First-principles data

bare TiN(100) surface, reaction [C2H3O2]* + Mo(C6H6)2 → [C2H3O2]Mo(C6H6)* + C6H6 at a full inhibitor layer of acetic acid (bound by AcOH → C2H3O2* + ½ H2; 5.6 per nm²), less one molecule per cell,, 1.78 nm² cell, gas at 10 Pa; transition-state theory on optB88-vdW//r2SCAN+rVV10 (remark: not checked against measurements; a structure isn't fully relaxed; from a constrained structure, not a true saddle; with estimated vibrations); log10 of the reaction probability at 250 °C: -26.2